| compound | symmetry | theory | remark | result |
|---|---|---|---|---|
| Cu₃MgNi₄O₁₂ | Im3̄, cubic | r2SCAN+U | - | unscreened plasma energy of free electrons 2.63 eV; sunlight absorbed by an opaque piece 59 %; daylight through a 10 nm film 53 %; mean interband ε2 from 800 to 2500 nm 16 |
| Cs3HoNb2O8 | P-3m1 | HSE | 4f levels left out | calculated band gap 6.0 eV |